At the PBEsol level, LiMnO5P (P-1, No. 2) shows a me* of 1.11 m0.

At the HSE06 level, BaBrCaP (R-3m, No. 166) shows a me* of 0.66 m0.